First-principles data

Task: estimate the PBEsol result for a neutral tantalum antisite on the lithium site (Ta_Li) (site 2 of 3) in TaLi5O5 in C2/m, monoclinic (33-atom host supercell).
Answer: average nearest-neighbor outward relaxation at the defect site 0.006 Å and maximum change in position of a host atom 0.263 Å

Task: estimate the PBE result for TaVC2 in R-3m, rhombohedral.
Answer: E_form -0.55 eV per atom

As measured, Al2O3 (amorphous) has an electron affinity of 3 eV.
Task: estimate the PBE result for theta-Al2O3(001) surface (film thickness 22.0 Å).
Answer: E_vac − E_CBM 3.78 eV

Q: What does r2SCAN+rVV10 give for ordered SnS0.5Se0.5 in Amm2, orthorhombic?
A: The m_e* is 0.19 mₑ.